According to HISS, a C dangling bond (backed by three Si) with added Cl near the interface of Al2O3 on 4H-SiC(0001) (1.0 Å into the 4H-SiC from interface 2, the C face, (000-1), of 4H-SiC against Al2O3) (remark: one site in one model; the site was built around H, so may be tight; a lower structure may be missing; includes a wider rearrangement of the stack; not checked against measurements) has an energy required to remove the Cl atom to a free neutral atom at fixed defect charge 0 of 2.44 eV and an energy required to remove the bound Cl as a free atom when the Fermi level lies at the 4H-SiC valence band maximum (VBM) of 2.44 eV.

According to HSE, a Si dangling bond (backed by three O) with added Cl near the interface of SiO2 on Si(001) (model 2) (2.6 Å into the amorphous SiO2 from interface 1) (remark: one site in one model; the site was built around H, so may be tight; a lower structure may be missing; not checked against measurements) has an energy required to remove the Cl atom to a free neutral atom at fixed defect charge 0 of 4.49 eV, a binding energy referenced to a single Cl atom in vacuum (Fermi level midway between the Si VBM and CBM, positive for exothermic binding) of 4.49 eV and an Eb vs. free Cl atom (EF = EC of Si, positive if bound) of 4.49 eV.

According to HISS, a near-interfacial As DB site (backed by one In and two Ga) with chlorine added to it in the Al2O3/In0.5Ga0.5As(110) heterostructure (interface 2: lower (110) face of In0.5Ga0.5As abutting Al2O3, 1.0 Å into In0.5Ga0.5As) (remark: one site in one model; the site was built around H, so may be tight; a lower structure may be missing; the passivant doesn't stay bonded at the defect; the defect moves or rebonds away from this site; not checked against measurements) has an energy required to remove the Cl atom to a free neutral atom at fixed defect charge -1 of 0.27 eV.